Calculated properties

Formula; Symmetry; Theory; Volume [Å³ per atom]
AgHgS; P2₁/c; r2SCAN meta-GGA; 23.9